O-vacancy defect in an a-Ga-Zn-O film composition of Ga:Zn = 2:1 (atomic), 12-site average, 2 Ga + 1 Zn around O by HSE06 (remark: a learned potential made the glass; not checked against measurements; in r2SCAN it would probably ionise first at most sites; a larger cell would probably lower r2SCAN's barrier at some sites) => minimum single-hop barrier for vacancy migration, q = 0 2.08 eV
V_O+2H complex in a-InZnO (In:Zn = 1:1), site mean by DD-PBE0 (remark: a learned potential made the glass; not checked against measurements) => minimum single-hop migration barrier of H among metal sites, q = 0 0.66 eV
H interstitial in an amorphous In-Zn mixed oxide (In:Zn = 1:5 by moles of metal), site mean by DD-PBE0 (remark: a learned potential made the glass; not checked against measurements; only 9 of 24 sites gave a value; a larger cell would probably lower r2SCAN's barrier at most sites) => lowest saddle-point energy relative to the metal-bound H state for a single hop to a hydroxyl, q = -1 1.13 eV
missing oxygen atom in amorphous In-Ga-Zn oxide with In, Ga and Zn in the atomic ratio 3:1:1, 3-site average, 3 In + 1 Zn around O by HSE06 (remark: a learned potential made the glass; not checked against measurements) => minimum single-hop barrier for vacancy migration, q = +2 0.57 eV
single H substituting for one O in amorphous In–Ga oxide of composition In:Ga = 3:1, site mean by HSE06 (remark: a learned potential made the glass; not checked against measurements; in r2SCAN it would probably ionise first at some sites) => lowest saddle-point energy relative to the metal-bound H state for a single hop to a hydroxyl, q = +1 1.21 eV, minimum single-hop migration barrier of H among metal sites, q = +1 1.59 eV
missing oxygen atom in amorphous In-Ga-Zn oxide with In, Ga and Zn in the atomic ratio 1:2:1, site mean by DD-PBE0 (remark: a learned potential made the glass; not checked against measurements; in r2SCAN it would probably ionise first at most sites; a larger cell would probably lower r2SCAN's barrier at some sites) => minimum single-hop barrier for vacancy migration, q = 0 1.88 eV
an O vacancy holding one H in amorphous In-Ga-Zn oxide (In:Ga:Zn = 10:1:1), mean over 5 sites with 4 In around the site by HSE06 (remark: a learned potential made the glass; not checked against measurements; in r2SCAN it would probably ionise first at some sites) => lowest saddle-point energy relative to the metal-bound H state for a single hop to a hydroxyl, q = +1 1.03 eV
O-vacancy defect in an a-Ga-Zn-O film composition of Ga:Zn = 5:1 (atomic), site mean by HSE06 (remark: a learned potential made the glass; not checked against measurements) => minimum single-hop barrier for vacancy migration, q = +2 0.74 eV